Computed values

Formula & Symmetry & Case & Functional & Remark & Result \\
\hline
V_O filled by one H in amorphous Ga-Zn-O, Ga:Zn = 5:1 & - & -1 charge state, H–Ga and H–Zn bond lengths 1.70 and 1.72 Å, shortest H···O distance 2.45 Å & r2SCAN meta-GGA & a learned potential made the glass; this method's wavenumbers just missed their lab check & maximum harmonic vibrational wavenumber of H 1441 cm⁻¹; q$_{Bader}$(H) -0.46 e \\
the aqueous cleavage of the Si-N bond of Si(NH2)3-NH2 (a cluster model of silicon nitride) by HF with H3PO4 & - & 3 further explicit waters, etchant at 1 mol/L, its parts already together, associative path & B3LYP-D4/C-PCM & this method missed its lab check; ωB97M-V's Si-N barriers are far below those from measured etch rates & G(top) − G(bottom) at 25 °C for the two points that set the ωB97M-V barrier 108.8 kJ/mol \\
the reaction OSiO* → SiO* + O* on Si-terminated Mo3Si(110) & - & - & RPBE//rev-vdW-DF2 & - & E$_{TS}$ − E$_{IS}$, with the adsorbed reactant as initial state 1.18 eV \\
amorphous HfO$_2$ with 6.7 OH per 100 Å² of surface & - & reaction O-H* + Ru(EtCp)2 → O-Ru(EtCp)* + EtCpH (Ru(EtCp)2 = bis(ethylcyclopentadienyl)ruthenium) at a full inhibitor layer of (dimethylamino)trimethylsilane (bound by SiMe3(NMe2) + H* → SiC3H9* + C2H7N; 2.5 per nm²), slab cell with a surface area of 1.19 nm² & HSE06-D3(BJ)//r2SCAN+rVV10 & not checked against measurements; one patch of a glass that a learned potential made & ΔE$_{rxn}$ (separated reactants → separated products) 1.55 eV \\
nickel monoaluminide (NiAl) & Pm$\bar{3}$m, #221 & [011]-oriented step edge on the aluminum-terminated (100) face, unreconstructed, one layer high, from the vicinal (6 -1 1) surface with terraces 12.2 Å wide, second lowest-energy edge termination in PBEsol at midway chemical potentials, whose least coordinated atom is Al with 6 neighbours, stoichiometric & r2SCAN+rVV10 on rescaled PBEsol geometries & this method missed its lab check & energy to form one repeat length of step edge 450 meV; step energy per unit length 111.4 meV/Å \\
process POCl$_3$(g) + e⁻ → PCl$_3$(g) + O⁺(g) + 2e⁻ & - & - & ωB97M-V//ωB97X-D3(BJ) & not checked against measurements & E$_{th}$ (thermochemical, 0 K) 18.96 eV \\
CsCl-type YAl & - & relaxed using the r2SCAN functional & DFT (PBEsol) & - & Sharvin conductance per unit area through the (001) plane 0.335 ×10¹⁵ S/m²; Sharvin conductance per unit area through the (110) plane 0.345 ×10¹⁵ S/m²; Sharvin conductance per unit area through the (111) plane 0.341 ×10¹⁵ S/m² \\
Co & P63/mmc & B trapped at a vacancy, ferromagnetic & RPBE & not checked against measurements & log10 of the vacancy concentration per host atom required to trap 50% of the B at 100 °C -21.2; log10 of the vacancy concentration per host atom required to trap 50% of the B at 400 °C -12.6; log10 of the vacancy concentration per host atom required to trap 50% of the B at 800 °C -8.7 \\
Al1 Pd1 & P2$_1$3, #198 & Al interstitial, interstitial void site, not a split interstitial, lowest-energy configuration found & RPBE + dilute-defect thermodynamics with r2SCAN vibrations & not checked against measurements & base-10 logarithm of the equilibrium number of defects per lattice site at 400 °C in the stoichiometric compound -22.0; log10 of the equilibrium defect concentration per lattice site at 400 °C with 0.2 at.% excess Al -18.3; log10 of the equilibrium defect concentration per lattice site at 400 °C with 0.2 at.% excess Pd -25.5 \\
a free-standing (001) film of 11 cation layers cut from rutile (P42/mnm) SnO2 & - & bare & one-shot HSE06 on r2SCAN+rVV10 orbitals and geometries & this method missed its lab check; the k-mesh can miss a band edge & IE from the bulk valence band edge (two-face mean) 7.48 eV \\
aqueous oxidation of the Si-Si bond of Si(OH)-Si at a corner of a ten-atom cage cut from silicon and capped with H, as on a (111) face (a cluster model of silicon) by H2O2 & - & explicit solvation by 3 extra waters, 1 molar etchant, oxidation in more than one elementary step & PBE0-D3(BJ)/SMD//B3LYP-D4 & this method missed its lab check; the change with temperature is unreliable & decadic logarithm of the Eyring–Polanyi rate per bond in s⁻¹ at 80 °C with etchant at 1 mol dm⁻³ -1.9 \\
H-passivated Si(110) & - & neutral Sb atom on Si's site, lateral cell size 1.25 nm² & rev-vdW-DF2//r2SCAN+rVV10 & r2SCAN+rVV10 missed its lab check & segregation energy from the sixth atomic layer to the top atomic layer (negative if favourable) 0.46 eV; segregation energy from the sixth atomic layer to the second atomic layer (negative if favourable) 0.07 eV; segregation energy from the sixth atomic layer to the third atomic layer (negative if favourable) 0.02 eV; segregation energy from the sixth atomic layer to the fourth atomic layer (negative if favourable) -0.01 eV; segregation energy from the sixth atomic layer to the top atomic layer, with that site's H gone to the gas as ½ H2 (negative if favourable) -1.17 eV \\
hydroxylated m-ZrO$_2$($\bar{1}$11) with 4.5 bridging OH/nm² & - & reaction O-H* + MoO2Cl2 → O-MoO2Cl* + HCl at a full inhibitor layer of acetylacetone (enol) (bound by Hacac + OH* → C5H7O2* + H2O; 3.0 per nm²), less one molecule per cell,, 1.33 nm² supercell, gas pressure 10 Pa & transition-state theory on ωB97M-V//r2SCAN+rVV10 & not checked against measurements; from a constrained structure, not a true saddle; the reference layer relaxed to a lower form; with estimated vibrations & log₁₀ of the net reaction rate per surface site (s⁻¹) at 250 °C, side reactions ignored 4.2; log₁₀ of the net reaction rate per surface site (s⁻¹) at 400 °C, side reactions ignored 4.2; log₁₀ of the net reaction rate per surface site (s⁻¹) at 550 °C, side reactions ignored 4.1 \\
cleavage of the Ni(CO)(N$_2$)–CO bond in gas-phase Ni(CO)$_2$(N$_2$) & - & - & r2SCAN-D4//ωB97X-D3(BJ) & not checked against measurements & ΔE$_{diss}$(0 K) 1.70 eV \\
a bilayer of α-In2Se3 (fourfold side down) on α-In2Se3 (fourfold side up) sliding from AcBbA BcCaB to AcBbA CaAbC stacking & - & under a vertical pressure of 1 GPa, sites lettered from the bottom, anions in capitals & optB86b-vdW & not checked against measurements; a layer's own planes slip at some shifts, so it may keep its form only by symmetry; sensitive to the choice of valence shells; a change to the β form may be easier than sliding & interlayer sliding barrier 32.78 meV per unit cell; sliding energy barrier per unit area 2.311 meV/Å^2 \\
gaseous LaCl2I & - & name: dichloroiodolanthanum & B2GP-PLYP-D3(BJ)//ωB97X-D3(BJ) & not checked against measurements; probably a little low, as the bonds to iodine come out too short & electron affinity at the fixed neutral geometry 1.48 eV; vertical detachment energy of the anion 1.69 eV \\
carbon dangling bond with three silicon back bonds near the interface between SiO$_2$ and the polar surfaces of 4H-SiC & - & 0.8 Å into the 4H-SiC from interface 2, the C face, (000-1), of 4H-SiC against SiO2, total charge 0, reaction: C-H + H′2 → C-H′ + HH′ & r2SCAN + harmonic transition-state theory & one path at one site in one model; only H's modes are counted; no tunnelling; the same calculation in HSE06 missed its lab check & forward-rate isotope ratio, H over D, at T = 125 °C 2.2; forward-rate isotope ratio, H over D, at T = 400 °C 2.0; KIE (k$_H$/k$_D$) of the reverse reaction at 125 °C 2.2; KIE (k$_H$/k$_D$) of the reverse reaction at 400 °C 2.0 \\
an adatom of Mg on free-standing monolayer h-BN & - & - & HSE06 hybrid DFT & lacks dispersion, which matters here; not checked against measurements & formation energy of the neutral defect relative to hcp Mg 1.50 eV \\
the aqueous cleavage of the Si-Ge bond of SiH(GeH3)2-GeH3 (a cluster model of SiGe) by HF & - & 3 further explicit waters, etchant at 1 mol/L, associative path & B3LYP-D4/C-PCM & this method missed its lab check; ωB97M-V's barriers for Ge and SiGe are far above those from measured etch rates & G(top) − G(bottom) at 25 °C for the two points that set the ωB97M-V barrier 124.2 kJ/mol \\
five-coordinate site of α-AlF$_3$(01$\bar{1}$2) & - & reaction Al(Me2amd)3* → Al vacancy + Al(Me2amd)3(g) (Me2amd = N,N'-dimethylacetamidinate) at a top Al atom (originally bonded to 5 F), A = 1.92 nm² per surface cell & ωB97M-V//r2SCAN+rVV10 & not checked against measurements; a state may be metastable & etch product desorption energy 4.81 eV \\
gas-phase dissociative electron attachment e⁻ + P(OEt)3 → P(OEt)2⁻ + OEt & - & - & PBE0-D3(BJ)//ωB97X-D3(BJ) & not checked against measurements; a structure keeps a stray imaginary mode & E$_{th}$ (thermochemical, 0 K) 3.21 eV \\
InGaZnO$_4$ (amorphous, low density, 5.24 g/cm³) & - & O atom (bonded to 2 In and 1 Zn at 1.94 to 2.23 Å), sample 4, generated by quenching, no defect introduced & LAK on r2SCAN geometries & such values missed their lab check; a learned potential made the glass & ¹⁷O NMR quadrupolar coupling parameter C_Q 4.09 MHz \\
shorted thin-film capacitor of wurtzite-structured Al$_{0.75}$Sc$_{0.25}$N(0001) with Ta-terminated TaC(111) as top and bottom electrodes & - & ferroelectric: 8 cation layers, single domain, ordering: zigzag minority-cation chains, electrodes: rock-salt TaC strained to the ferroelectric, interfaces: abrupt & spin-polarized r2SCAN+rVV10 on geometries relaxed without spin & the same calculation in HSE06 missed its lab check & electron injection barrier at the electrode from which the polarization points away 1.64 eV; electron Schottky barrier height with polarization pointing toward the interface 0.72 eV; depth of the valence-band maximum below the electrode Fermi level (P away from the interface) 2.34 eV; hole SBH at the interface on the head side of the polarization vector 3.26 eV \\
HfO$_2$ layer on the (001) surface of germanium & - & O atom (bonded to 1 Ge at 1.73 Å and 1 Hf at 2.14 Å with an angle of 135°; 1.2 Å into the amorphous HfO2 from the interface) in a stack & r2SCAN ΔSCF on HSE06 geometries & atoms' shifts narrowly missed their lab check; one small model of the interface & O 1s binding energy shift relative to the average inside the amorphous HfO$_2$ -0.07 eV \\
threefold-coordinated Ga atom with one dangling bond and three N neighbours, near the interface between SiO$_2$ and the polar faces of GaN & - & 0.7 Å into the GaN from interface 1, the Ga face, (0001), of GaN against SiO2, total charge 0, reaction: Ga• + H2O → Ga-OH + H & r2SCAN+rVV10 & one path at one site in one model; the released atom ends up bonded, not free; the end is hardly a minimum; the end differs between HSE06 and r2SCAN; not checked against measurements & ΔE$_{rxn}$ 1.65 eV \\
the aqueous cleavage of the Hf-O bond of Hf(OH)3-OHf(OH)3 (a cluster model of HfO2) by oxalic acid & - & 3 further explicit waters, etchant at 1 mol/L, a path on which the metal first binds the new group & ωB97M-V/C-PCM//B3LYP-D4 & this method missed its lab check; the change with temperature is unreliable; rough, as its top isn't a saddle; the metal has fewer neighbors than in many solids, so may react far more easily than its film; the metal may hold too few waters; ωB97M-V's barriers on metals are below measured ones; forms with a further bridge, which can be much lower, were left out & decadic logarithm of the Eyring–Polanyi rate per bond in s⁻¹ at 80 °C with etchant at 1 mol dm⁻³ 0.8 \\
SiClI$_2$ on the Co/Si-terminated (110) surface of CoSi$_2$ & - & - & optB88-vdW//rev-vdW-DF2 & the same calculation in rev-vdW-DF2 missed its lab check; some starts fell apart, so it may be short-lived & formation energy relative to HCl(g), SiH$_4$(g), HI(g) and H$_2$(g) -3.92 eV \\
zinc-blende SiGe & - & Fe interstitial, an ordered alloy, charge 0, spin 1, about Td symmetry, nucleus: Ge with 4 Si at 2.40 Å, 4.8 Å from the atom with the most spin, mean of 4 alike & PBEsol on HSE06 geometries & the isotropic part lacks core polarization & ⁷³Ge Fermi contact hyperfine interaction 3.42 MHz; b(⁷³Ge) (hyperfine tensor with A∥ = a + 2b) -0.11 MHz \\
Na adatom on a free-standing 1H-NbS$_2$ monolayer with a V_S2 column vacancy (top and bottom S of the same column missing) & - & - & r2SCAN+rVV10 on rev-vdW-DF2 geometries & this method missed its lab check; noisy, as this method makes the sheet falsely magnetic; a lower state that displaces an atom of the sheet isn't counted & −ΔE$_{ads}$ at the most stable site, relative to the free atom 2.95 eV; relative energy of the deepest site (zero: adatom on pristine sheet) 0.28 eV \\
gas-phase DEA channel Sn(O$_2$CH) + e⁻ → Sn⁻ + O$_2$CH & - & - & CCSD(T)//ωB97X-D3(BJ) & not checked against measurements & E$_{th}$ (thermochemical, 0 K) 2.97 eV \\
aqueous conversion of [In(OH)2(H2O)4]⁺ (octahedral, singlet) to [In(OH)2(H2O)5]⁺ (pentagonal bipyramidal, singlet) & - & balanced with H2O(l) & r2SCAN-D4/SMD//B3LYP-D4 with no outer waters & not checked against measurements & standard ΔG at 25 °C 11.2 kJ/mol \\
dipalladium silicide (Pd$_2$Si) & P$\bar{6}$2m, #189 & 0.2 at.% Si-rich & PBEsol + dilute-defect thermodynamics & the same calculation in r2SCAN missed its lab check on diffusion in compounds; a lower path may exist; may depend on the cell's size; the crystal distorts easily, so it may depend on the cell & effective activation energy for divacancy-mediated diffusion in the basal plane at 300 °C (formation + migration) 3.90 eV \\